Simulation summary

Formula & Space group & System & Functional & Result & experiment \\
\hline
Fe2CoNi5 & Pmmm & Al substituting for Fe, 1 in 8 & SevenNet-l3i5 (machine-learned potential) & ΔE$_{sub}$ -1.43 eV & - \\
(110)-oriented rock-salt NTi surface & Fm$\bar{3}$m & thickness t = 6.0 Å & LDA & electronic density of states near the Fermi level (within about 0.2 eV) 0.514 states/eV per atom & - \\
rock-salt VC & Fm-3m & Zr substituting for V, 1 in 16 & PET-OMat-S (machine-learned potential) & ΔE$_{sub}$ 0.27 eV & - \\
(001)-oriented rock-salt PbTe surface & - & thickness t = 9.8 Å & HSE06 & E$_{vac}$ − E$_{VBM}$ 4.93 eV & PbTe (Fm-3m): ionisation energy 5 eV (photoemission threshold) \\